We ran r2SCAN+rVV10 on CaTeBrF (space group P2₁/m) and found that its width of the transparency window above the lowest plasmon is 0.06 eV, its hyperbolic window width ΔE is 0.97 eV, its metric chroma (C*) is 9, its CIELAB lightness is 57, its CIE a* is -9 and its CIELAB yellow-blue coordinate b* is -2.
When LuRh₆Ge₄ (space group P6̄m2) is calculated with r²SCAN, the average C_abs/V of a small sphere in water (λ = 700–1350 nm) is 4.5 μm² per μm³ and the average C_abs/V of a small sphere in water (λ = 400–700 nm) is 14.3 μm² per μm³.
When RbCu₂Si (space group R3̄m) is calculated with r²SCAN, the 300 K resistivity of 8-nm-wide square nanowires calculated with the r²SCAN functional is 21.7 uOhm cm.
When NbMo2Be (space group P42/mmc) is calculated with r2SCAN+rVV10, the mean atomic volume is 14.6 Å³ per atom.
We ran r2SCAN+rVV10 on CsZnAs (space group P63/mmc) and found that its static k value is 12.5.
We ran HSE06 on Mn2ZnAs2 (space group P-4m2) and found that its computed E_g (direct) is 1.22 eV.
When GeCl₂ (space group Pnma) is calculated with r2SCAN+rVV10, the net magnetic moment μ is 0.00 μ_B/atom.
When AuGaO₃ (space group Pmma) (gap: HSE06, wavelength: 589, thickness: 500) is calculated with HSE06 (with PBE's spin-orbit coupling added), the computed difference between the minimum direct and fundamental band gaps including spin–orbit coupling is 0.22 eV.
We ran r2SCAN+rVV10 on CsAgCdSe₂ (space group P2₁/c) and found that its net magnetic moment μ is 0.00 μ_B/atom.
When Ti2TcB4 (space group Imm2) is calculated with a learned potential, on a structure that the potential relaxed and DFT didn't, the V_MLIP (MLIP-relaxed geometry, not DFT-relaxed) is 9.24 Å³ per atom, the formation energy from a machine-learning potential on its own relaxed structure without DFT relaxation is -0.864 eV/atom and the MLP-predicted formation energy with respect to competing phases for a structure relaxed by the MLP only, without DFT is 41 meV atom⁻¹.
We ran r²SCAN on LuCrSeS (space group R3m) and found that its net magnetic moment μ is 1.25 μ_B/atom.
When MgRhSb (space group F-43m) is calculated with r²SCAN, the smallest principal plasma frequency ħω_p is 6.67 eV, the flat-surface solar absorptance is 33 % and the T_vis (daylight, 200 nm thick film) is 0.0 %.
When SnBrF (space group Ama2) is calculated with r²SCAN, the density is 4.36 g/cm³, the decomposition energy ΔE_d (compound minus competing phases) is 41 meV atom⁻¹ and the atomisation energy per atom is 3.42 eV/atom.
When CsPbF3 (space group R3c) is calculated with DD-r2SCANH with spin-orbit coupling, the DD-r2SCANH minimum direct gap minus fundamental gap is 0.04 eV.
When TcIrB4 (space group Pmm2) is calculated with r2SCAN+rVV10, the mean atomic volume is 9.2 Å³ per atom.
We ran an optimally tuned hybrid (PBE-based, with a spin-orbit correction) on vacancy-ordered double perovskite Cs₂HfI₆ and found that its computed E_g^dir − E_g (optimally tuned hybrid) is 0.00 eV.
When Ag₄₄O₁₅ (space group P2/m) is calculated with r2SCAN, from the optical spectrum, the intraband plasma energy ħω_p is 1.45 eV.
When CsBi₂CuS₄ (space group Cmc2₁) is calculated with r2SCAN+rVV10, the electron effective mass is 0.33 m_e.
We ran r2SCAN+rVV10 on BiF₄ (space group Cmce) and found that its smallest principal plasma frequency ħω_p is 2.72 eV, its flat-surface solar absorptance is 64 %, its localised surface plasmon Q factor (−ε_1/ε_2) for 633 nm light is 0.00 and its optical reflectivity at a wavelength of 633 nm is 14 %.
We ran HSE06 on Li₂CaSiO₄ (space group Cm) and found that its computed VBM–CBM gap is 6.95 eV.
When Pt₂ScTe₄I (space group P3m1) is calculated with r2SCAN+rVV10, the flat-surface solar absorptance is 54 %, the localised surface plasmon Q factor (−ε_1/ε_2) for 633 nm light is 0.00, the optical reflectivity at a wavelength of 633 nm is 47 % and the 633 nm reflectivity contrast between light polarizations is 4 points.
We ran r2SCAN, of the electrons alone, at long wavelengths on Rb₂PtSe₂ (space group Immm) and found that its double refraction is 0.883 and its refr. index is 2.328.
We ran r2SCAN+rVV10 on Sc₂HfSe₄ (space group C2/m) and found that its density is 6.12 g/cm³, its atomisation energy per atom is 5.45 eV/atom and its DOS at E_F is 0.211 per eV per atom.
When CsCuMg₂Te₃ (space group Ama2) is calculated with HSE06, the computed E_g (direct) is 1.70 eV and the computed E_gap with SO coupling is 1.66 eV.
We ran r2SCAN+rVV10 on AgGaSiTe₄ (space group I4̄) and found that its density is 5.61 g/cm³, its decomposition energy ΔE_d (compound minus competing phases) is 42 meV atom⁻¹ and its atomisation energy per atom is 3.18 eV/atom.
We ran anisotropic Eliashberg theory in PBEsol on Hf3NbPb2C2 (space group P3m1) and found that its anisotropic Eliashberg T_c is 2.2 K.
Experimentally, Bi2GeTe4 (trigonal, R-3m) has a density of 7.512 g/cm³ (X-ray density). We ran r2SCAN+rVV10 on Bi₂GeTe₄ (space group R3m) and found that its density is 7.18 g/cm³ and its atomisation energy per atom is 2.92 eV/atom.
When Ba₂SnSbO₆ (space group Fm3̄m) is calculated with r²SCAN, the formation energy is -2.31 eV/atom.
When ThMgSbN (space group P4/nmm) (temperature: 300) is calculated with PET-MAD, anharmonic (SCPH), on a structure that the potential relaxed and DFT didn't, the static ω_min in the supercell (SCPH, ML potential, T = 300 K) is 24 cm-1, the lowest static phonon frequency among unit-cell-doubling modes at room temperature from SCPH using a machine-learning interatomic potential is 24 cm-1, the static frequency of the lowest-lying zone-centre optic mode, provided it is polar, at room temperature by SCPH with a machine-learning interatomic potential is 45 cm-1, the SCPH anharmonicity score at room temperature computed with a machine-learned interatomic potential is 0.24, the vibrational free energy at room temperature from SCPH with a machine-learned potential is -13.9 meV atom⁻¹ and the lowest temperature of dynamical stability from SCPH with an MLIP is 0.0 K.
When PbScBr₄F (space group C2/m) is calculated with HSE06, the computed VBM–CBM gap is 3.77 eV.
When Cu₂ZrSI₄ (space group I4/m) is calculated with HSE06, the computed VBM–CBM gap is 1.36 eV.
We ran vdW-DF3-opt2 on OsSbP (space group Pmn21) and found that its mean atomic volume is 18.1 Å³ per atom.